Relaxed structures from a DFT study of interstitial La at the 90° Shockley partial in Si (Fd-3m)

They can include metastable forms and reference structures, such as a clean host or a free molecule. Learned potentials proposed many of the starting structures, and made any amorphous part.

The host after the guest has left (Si576), relaxed in r2SCAN:
576
Lattice="18.8433 -18.9121 -0.0004 21.0148 18.9121 -0.0003 0 0 15.3992" pbc="T T T"
Si 16.449 -13 0.04
Si 23.089 -12.978 0.046
Si 18.666 -12.205 0.037
Si 25.263 -12.136 0.043
Si 11.929 -9.85 0.028
Si 18.639 -9.844 0
Si 25.247 -9.795 0
Si 7.475 -6.647 0.049
Si 9.708 -5.784 0.045
Si 30.676 3.447 0.031
Si 30.698 5.842 0.024
Si 32.94 6.662 0.033
Si 26.252 9.066 0.005
Si 21.789 9.847 -0.001
Si 28.491 9.868 0.032
Si 15.187 12.156 0.049
Si 21.763 12.206 0.031
Si 17.376 12.95 0.012
Si 23.975 13.001 0.042
Si 17.304 15.285 0.03
Si 21.007 -16.147 0.09
Si 16.542 -15.36 0.078
Si 9.698 -3.368 0.066
Si 31.947 -2.854 0.145
Si 5.073 -2.743 0.1
Si 38.072 -0.404 0.099
Si 35.864 0.38 0.077
Si 35.351 2.716 0.084
Si 8.643 2.901 0.13
Si 4.34 3.578 0.097
Si 23.88 15.361 0.078
Si 19.46 16.143 0.064
Si 4.739 -0.387 0.249
Si 2.483 0.407 0.171
Si 9.089 0.623 0.529
Si 32.491 -0.618 0.682
Si 11.358 0.63 1.426
Si 15.744 -0.397 1.699
Si 24.672 0.406 1.737
Si 13.152 -3.474 1.826
Si 19.901 -3.548 1.841
Si 15.452 -2.743 1.826
Si 22.138 -2.739 1.84
Si 34.644 -0.604 1.799
Si 22.41 -0.388 1.776
Si 28.938 -0.419 1.763
Si 18.006 0.392 1.767
Si 18.282 2.741 1.828
Si 24.959 2.754 1.847
Si 11.773 2.912 1.788
Si 20.517 3.546 1.844
Si 13.987 3.596 1.811
Si 15.271 -9.875 1.925
Si 21.954 -9.836 1.923
Si 28.522 -9.792 1.879
Si 17.508 -9.077 1.918
Si 24.152 -9.02 1.919
Si 30.742 -6.778 1.881
Si 17.553 -6.708 1.88
Si 24.186 -6.672 1.886
Si 13.087 -5.855 1.879
Si 19.788 -5.91 1.877
Si 26.395 -5.883 1.874
Si 26.486 -3.535 1.856
Si 28.702 -2.778 1.885
Si 27.252 3.499 1.859
Si 14.051 5.935 1.853
Si 20.629 5.904 1.878
Si 27.325 5.877 1.897
Si 16.259 6.696 1.877
Si 22.86 6.701 1.889
Si 9.684 6.804 1.868
Si 16.286 9.038 1.918
Si 22.899 9.064 1.922
Si 11.903 9.817 1.876
Si 18.484 9.839 1.92
Si 25.129 9.853 1.934
Si 17.689 -16.153 2.002
Si 19.885 -15.351 2.006
Si 19.784 -12.994 1.965
Si 15.27 -12.261 1.953
Si 21.983 -12.193 1.964
Si 10.812 -9.025 1.954
Si 10.829 -6.62 1.957
Si 32.932 -6.019 1.995
Si 6.321 -5.88 1.979
Si 6.249 -3.508 2.014
Si 35.081 -2.894 1.973
Si 8.47 -2.645 2.027
Si 31.708 2.665 2.023
Si 5.435 2.772 2.032
Si 34.056 3.396 1.979
Si 7.563 3.665 2.042
Si 34.043 5.811 1.958
Si 7.506 5.997 1.973
Si 29.583 6.644 1.961
Si 29.603 9.045 1.958
Si 18.456 12.19 1.955
Si 25.11 12.223 1.963
Si 20.65 12.993 1.962
Si 20.55 15.346 1.996
Si 22.741 16.15 2.01
Si 32.913 -3.699 2.076
Si 1.416 -0.402 2.095
Si 39.02 0.399 2.071
Si 5.805 0.425 2.199
Si 31.11 0.365 2.257
Si 8.086 -0.308 2.388
Si 12.377 -0.303 3.421
Si 14.67 0.404 3.599
Si 27.815 0.373 3.645
Si 12.03 -2.645 3.742
Si 19.081 -0.404 3.7
Si 25.603 -0.391 3.715
Si 21.335 0.405 3.712
Si 14.995 2.748 3.728
Si 10.771 3.761 3.739
Si 18.626 -9.859 3.846
Si 25.227 -9.82 3.847
Si 14.162 -9.058 3.845
Si 20.843 -9.059 3.841
Si 27.423 -9.044 3.806
Si 14.198 -6.674 3.807
Si 20.879 -6.7 3.807
Si 27.43 -6.723 3.797
Si 29.648 -6.047 3.798
Si 16.452 -5.908 3.8
Si 23.094 -5.893 3.805
Si 29.665 -3.741 3.792
Si 16.554 -3.543 3.757
Si 23.193 -3.539 3.772
Si 18.816 -2.755 3.762
Si 25.409 -2.745 3.768
Si 28.309 2.698 3.824
Si 21.601 2.757 3.767
Si 17.218 3.534 3.757
Si 23.858 3.551 3.777
Si 17.323 5.89 3.797
Si 23.965 5.914 3.811
Si 10.777 6.067 3.781
Si 12.995 6.743 3.782
Si 19.539 6.691 3.807
Si 26.216 6.688 3.827
Si 19.576 9.048 3.842
Si 13 9.064 3.805
Si 21.002 -16.153 3.937
Si 16.5 -15.387 3.903
Si 16.425 -13.021 3.879
Si 23.08 -12.99 3.894
Si 18.646 -12.222 3.879
Si 25.253 -12.154 3.891
Si 11.924 -9.861 3.874
Si 7.477 -6.649 3.899
Si 9.709 -5.786 3.894
Si 9.701 -3.369 3.915
Si 37.82 -0.419 3.927
Si 35.472 0.324 3.874
Si 35.287 2.702 3.893
Si 4.335 3.57 3.945
Si 30.68 5.832 3.92
Si 32.929 6.646 3.887
Si 26.252 9.066 3.856
Si 15.204 9.816 3.853
Si 21.788 9.848 3.852
Si 28.492 9.866 3.885
Si 15.181 12.144 3.91
Si 21.761 12.207 3.884
Si 17.354 12.97 3.892
Si 23.974 13 3.893
Si 17.274 15.315 3.943
Si 23.877 15.359 3.929
Si 19.43 16.154 3.921
Si 31.787 -2.862 3.986
Si 5.072 -2.745 3.95
Si 2.483 0.403 4.021
Si 8.645 2.901 3.979
Si 30.637 3.434 3.965
Si 4.741 -0.39 4.1
Si 31.177 -0.612 4.421
Si 9.094 0.623 4.377
Si 11.362 0.63 5.275
Si 28.963 -0.642 5.384
Si 15.746 -0.397 5.55
Si 18.008 0.39 5.621
Si 24.589 0.422 5.649
Si 11.773 2.913 5.638
Si 28.52 -9.793 5.729
Si 30.738 -6.785 5.733
Si 17.558 -6.698 5.73
Si 24.155 -6.705 5.735
Si 13.088 -5.857 5.728
Si 19.791 -5.906 5.728
Si 26.358 -5.941 5.719
Si 26.408 -3.61 5.696
Si 13.154 -3.475 5.675
Si 19.898 -3.547 5.695
Si 28.614 -2.929 5.688
Si 15.454 -2.744 5.677
Si 22.131 -2.74 5.697
Si 22.359 -0.387 5.662
Si 18.282 2.739 5.679
Si 24.934 2.764 5.716
Si 20.517 3.544 5.697
Si 27.221 3.524 5.743
Si 13.987 3.597 5.661
Si 14.05 5.936 5.703
Si 20.63 5.903 5.729
Si 16.259 6.693 5.729
Si 22.86 6.7 5.741
Si 9.684 6.803 5.718
Si 11.904 9.811 5.731
Si 17.659 -16.158 5.834
Si 19.864 -15.361 5.845
Si 13.079 -13.03 5.812
Si 19.769 -13.005 5.81
Si 15.305 -12.221 5.803
Si 21.969 -12.207 5.81
Si 21.937 -9.853 5.772
Si 15.289 -9.848 5.773
Si 17.521 -9.062 5.766
Si 10.813 -9.029 5.804
Si 24.134 -9.046 5.768
Si 10.831 -6.622 5.806
Si 32.915 -5.979 5.824
Si 6.323 -5.881 5.829
Si 34.157 3.506 5.833
Si 27.315 5.894 5.764
Si 7.506 5.996 5.822
Si 29.574 6.655 5.834
Si 16.285 9.035 5.771
Si 22.9 9.062 5.772
Si 29.602 9.052 5.819
Si 18.483 9.838 5.772
Si 25.13 9.853 5.785
Si 18.452 12.189 5.809
Si 25.112 12.223 5.813
Si 20.643 13.002 5.809
Si 20.542 15.36 5.845
Si 32.854 -3.644 5.898
Si 6.253 -3.51 5.861
Si 34.986 -2.772 5.854
Si 8.473 -2.646 5.875
Si 1.361 -0.404 5.904
Si 34.557 -0.43 5.939
Si 38.933 0.388 5.858
Si 31.925 2.674 5.879
Si 5.437 2.772 5.879
Si 7.565 3.665 5.89
Si 22.736 16.154 5.855
Si 5.815 0.426 6.042
Si 8.092 -0.308 6.235
Si 32.284 0.336 6.222
Si 12.378 -0.303 7.271
Si 28.017 0.316 7.366
Si 25.729 -0.397 7.506
Si 14.671 0.405 7.451
Si 27.427 -6.728 7.648
Si 29.65 -3.745 7.63
Si 16.553 -3.543 7.61
Si 23.2 -3.534 7.626
Si 18.814 -2.756 7.618
Si 25.419 -2.743 7.614
Si 12.031 -2.646 7.592
Si 19.065 -0.403 7.566
Si 21.31 0.408 7.59
Si 28.38 2.664 7.627
Si 14.993 2.75 7.58
Si 21.593 2.758 7.627
Si 17.217 3.531 7.608
Si 23.848 3.558 7.644
Si 10.771 3.762 7.589
Si 17.323 5.886 7.647
Si 10.777 6.068 7.632
Si 12.997 6.743 7.634
Si 16.447 -12.995 7.733
Si 23.077 -12.992 7.741
Si 18.663 -12.206 7.731
Si 25.25 -12.157 7.74
Si 11.929 -9.853 7.727
Si 18.635 -9.846 7.697
Si 25.224 -9.824 7.697
Si 14.168 -9.053 7.695
Si 20.85 -9.052 7.693
Si 27.422 -9.048 7.658
Si 14.2 -6.671 7.659
Si 20.884 -6.693 7.659
Si 29.647 -6.05 7.651
Si 16.454 -5.906 7.651
Si 23.099 -5.89 7.657
Si 9.711 -5.786 7.744
Si 23.961 5.919 7.669
Si 19.538 6.689 7.657
Si 26.211 6.698 7.689
Si 32.944 6.659 7.739
Si 19.577 9.045 7.69
Si 13.002 9.063 7.658
Si 26.251 9.073 7.712
Si 15.199 9.835 7.694
Si 21.788 9.849 7.698
Si 28.491 9.871 7.742
Si 15.171 12.171 7.741
Si 21.762 12.21 7.726
Si 17.347 12.994 7.73
Si 23.974 13.003 7.738
Si 20.994 -16.152 7.776
Si 16.541 -15.356 7.762
Si 7.478 -6.645 7.752
Si 9.703 -3.369 7.764
Si 31.778 -2.876 7.843
Si 5.075 -2.742 7.793
Si 37.926 -0.398 7.826
Si 2.467 0.402 7.83
Si 35.659 0.394 7.835
Si 35.342 2.753 7.768
Si 8.644 2.902 7.828
Si 30.714 3.383 7.785
Si 4.33 3.568 7.789
Si 30.709 5.801 7.756
Si 17.249 15.348 7.769
Si 23.881 15.363 7.771
Si 19.424 16.159 7.773
Si 4.731 -0.388 7.926
Si 9.097 0.624 8.225
Si 31.329 -0.597 8.262
Si 11.362 0.632 9.125
Si 29.071 -0.608 9.202
Si 15.74 -0.398 9.407
Si 26.442 -3.582 9.543
Si 13.152 -3.474 9.527
Si 19.906 -3.543 9.548
Si 28.658 -2.892 9.535
Si 15.452 -2.744 9.529
Si 22.143 -2.736 9.549
Si 22.418 -0.387 9.495
Si 17.999 0.391 9.483
Si 24.683 0.406 9.459
Si 18.277 2.739 9.533
Si 11.772 2.914 9.489
Si 13.986 3.6 9.513
Si 15.295 -9.839 9.625
Si 21.949 -9.841 9.623
Si 28.521 -9.792 9.581
Si 17.528 -9.055 9.618
Si 24.145 -9.034 9.619
Si 30.743 -6.78 9.586
Si 17.563 -6.692 9.582
Si 24.171 -6.69 9.586
Si 13.088 -5.855 9.58
Si 19.797 -5.901 9.581
Si 26.377 -5.919 9.57
Si 24.969 2.754 9.552
Si 20.51 3.545 9.551
Si 27.27 3.492 9.561
Si 14.048 5.94 9.557
Si 20.627 5.902 9.579
Si 27.334 5.872 9.599
Si 16.258 6.698 9.573
Si 22.855 6.705 9.593
Si 9.684 6.803 9.569
Si 16.284 9.041 9.61
Si 22.898 9.067 9.621
Si 11.905 9.815 9.583
Si 18.482 9.843 9.614
Si 25.126 9.861 9.635
Si 18.454 12.196 9.642
Si 17.695 -16.14 9.692
Si 19.891 -15.346 9.699
Si 13.09 -13.016 9.667
Si 19.786 -12.991 9.662
Si 15.317 -12.21 9.656
Si 21.983 -12.195 9.661
Si 10.816 -9.025 9.655
Si 10.831 -6.62 9.658
Si 32.924 -5.978 9.676
Si 6.321 -5.873 9.676
Si 32.869 -3.644 9.75
Si 6.252 -3.503 9.708
Si 35.004 -2.767 9.706
Si 8.473 -2.644 9.722
Si 39.052 0.415 9.718
Si 31.961 2.652 9.739
Si 5.431 2.773 9.726
Si 34.179 3.524 9.693
Si 7.56 3.665 9.739
Si 7.504 5.997 9.672
Si 29.595 6.633 9.671
Si 29.61 9.04 9.663
Si 25.11 12.229 9.661
Si 20.65 12.998 9.654
Si 20.554 15.353 9.683
Si 22.747 16.154 9.699
Si 1.435 -0.397 9.758
Si 34.636 -0.417 9.811
Si 5.805 0.426 9.879
Si 8.086 -0.306 10.077
Si 32.361 0.317 10.127
Si 12.37 -0.303 11.123
Si 28.089 0.325 11.215
Si 14.662 0.405 11.302
Si 12.027 -2.646 11.442
Si 19.091 -0.402 11.41
Si 25.787 -0.39 11.354
Si 21.352 0.404 11.427
Si 14.991 2.749 11.429
Si 10.768 3.764 11.44
Si 18.644 -9.837 11.548
Si 25.231 -9.815 11.549
Si 14.172 -9.048 11.547
Si 20.86 -9.043 11.545
Si 27.429 -9.037 11.509
Si 14.202 -6.667 11.51
Si 20.896 -6.685 11.51
Si 27.439 -6.715 11.5
Si 29.659 -6.031 11.504
Si 16.457 -5.902 11.502
Si 23.112 -5.88 11.508
Si 29.674 -3.724 11.486
Si 16.557 -3.54 11.461
Si 23.222 -3.524 11.476
Si 18.82 -2.753 11.468
Si 25.448 -2.732 11.466
Si 28.404 2.672 11.476
Si 21.605 2.757 11.468
Si 17.212 3.537 11.458
Si 23.862 3.55 11.476
Si 17.32 5.892 11.495
Si 23.966 5.913 11.51
Si 10.776 6.07 11.484
Si 19.537 6.69 11.504
Si 26.217 6.689 11.521
Si 12.994 6.752 11.488
Si 19.577 9.044 11.532
Si 13 9.076 11.515
Si 15.206 9.827 11.54
Si 21.788 9.849 11.548
Si 21.005 -16.146 11.635
Si 16.566 -15.341 11.616
Si 16.463 -12.982 11.585
Si 23.083 -12.985 11.594
Si 18.677 -12.196 11.583
Si 25.256 -12.15 11.592
Si 11.932 -9.848 11.579
Si 7.475 -6.642 11.595
Si 9.709 -5.784 11.594
Si 9.699 -3.367 11.614
Si 5.077 -2.741 11.644
Si 38.029 -0.395 11.648
Si 35.807 0.421 11.63
Si 35.375 2.764 11.617
Si 30.743 3.378 11.637
Si 4.338 3.574 11.644
Si 30.722 5.8 11.606
Si 32.953 6.665 11.593
Si 26.253 9.068 11.553
Si 28.49 9.874 11.578
Si 15.189 12.157 11.583
Si 21.765 12.208 11.575
Si 17.364 12.983 11.572
Si 23.976 13.003 11.589
Si 17.284 15.333 11.602
Si 23.885 15.362 11.62
Si 19.453 16.154 11.612
Si 31.813 -2.885 11.708
Si 2.507 0.411 11.693
Si 8.641 2.904 11.678
Si 4.755 -0.385 11.784
Si 9.083 0.624 12.076
Si 31.417 -0.61 12.189
Si 11.352 0.63 12.975
Si 29.141 -0.581 13.077
Si 15.742 -0.397 13.25
Si 22.445 -0.385 13.345
Si 18.004 0.392 13.319
Si 24.722 0.405 13.311
Si 11.769 2.911 13.338
Si 28.527 -9.78 13.434
Si 17.567 -6.689 13.432
Si 24.184 -6.68 13.438
Si 13.087 -5.855 13.43
Si 19.802 -5.897 13.43
Si 26.392 -5.903 13.423
Si 26.47 -3.565 13.399
Si 13.151 -3.473 13.376
Si 19.914 -3.539 13.396
Si 28.688 -2.855 13.392
Si 15.451 -2.743 13.377
Si 22.155 -2.732 13.397
Si 18.282 2.741 13.378
Si 24.967 2.757 13.394
Si 20.517 3.547 13.394
Si 27.256 3.503 13.392
Si 13.984 3.596 13.361
Si 14.049 5.935 13.403
Si 20.629 5.905 13.426
Si 27.328 5.881 13.44
Si 16.256 6.698 13.425
Si 22.86 6.701 13.438
Si 9.687 6.812 13.422
Si 11.905 9.842 13.442
Si 13.104 -13.012 13.519
Si 19.788 -12.988 13.516
Si 15.326 -12.204 13.507
Si 21.986 -12.191 13.514
Si 15.3 -9.835 13.476
Si 21.955 -9.836 13.475
Si 17.531 -9.051 13.469
Si 10.814 -9.023 13.504
Si 24.152 -9.024 13.47
Si 30.749 -6.744 13.451
Si 10.829 -6.618 13.507
Si 32.952 -6 13.519
Si 6.321 -5.878 13.527
Si 35.054 -2.779 13.529
Si 34.205 3.529 13.547
Si 7.509 6.003 13.524
Si 29.581 6.66 13.497
Si 16.285 9.041 13.463
Si 22.899 9.064 13.469
Si 29.603 9.056 13.501
Si 18.488 9.829 13.46
Si 25.129 9.854 13.482
Si 18.466 12.175 13.484
Si 25.11 12.224 13.511
Si 20.655 12.993 13.504
Si 20.564 15.348 13.533
Si 17.695 -16.143 13.552
Si 19.891 -15.344 13.556
Si 32.93 -3.678 13.587
Si 6.249 -3.507 13.561
Si 8.47 -2.644 13.575
Si 1.459 -0.395 13.611
Si 34.83 -0.407 13.559
Si 39.089 0.417 13.57
Si 31.996 2.667 13.599
Si 5.436 2.776 13.581
Si 7.564 3.67 13.592
Si 22.754 16.153 13.551
Si 5.804 0.428 13.746
Si 8.084 -0.307 13.936
Si 32.629 0.364 13.919
Si 12.372 -0.303 14.97
Si 28.151 0.346 15.1
Si 14.666 0.405 15.148
Si 19.082 -0.402 15.249
Si 25.825 -0.39 15.216
Si 16.555 -3.541 15.308
Si 23.226 -3.522 15.326
Si 18.817 -2.753 15.312
Si 25.457 -2.727 15.318
Si 12.027 -2.645 15.292
Si 21.337 0.407 15.258
Si 14.993 2.749 15.277
Si 28.375 2.702 15.31
Si 21.604 2.758 15.315
Si 17.216 3.535 15.305
Si 23.863 3.551 15.323
Si 10.769 3.761 15.289
Si 17.323 5.891 15.345
Si 10.778 6.066 15.332
Si 12.996 6.743 15.332
Si 14.167 -9.052 15.396
Si 20.855 -9.046 15.395
Si 27.447 -9.002 15.36
Si 14.2 -6.67 15.359
Si 20.894 -6.687 15.359
Si 27.475 -6.668 15.354
Si 16.454 -5.905 15.35
Si 23.111 -5.878 15.357
Si 29.692 -5.925 15.367
Si 29.739 -3.578 15.367
Si 23.966 5.914 15.359
Si 19.538 6.692 15.355
Si 26.217 6.686 15.372
Si 19.576 9.048 15.389
Si 13.004 9.064 15.356
Si 15.206 9.825 15.397
